r2SCAN+rVV10 predicts that a Ta atom (bonded to 5 Cl, and to O of the surface) of intact adsorbed TaCl5 on 0.25 ML O(hcp)/Ru(0001)-(2×2) (adsorbed at an areal density of 0.99/nm²) has a length of the shortest tantalum–chlorine bond of 2.31 Å, a longest Ta-Cl bond distance of 2.64 Å, an adsorbate–substrate bond distance d(Ta–O) of 2.01 Å and a perpendicular height above the outermost heavy atom of the adsorbate-free substrate of 1.6 Å.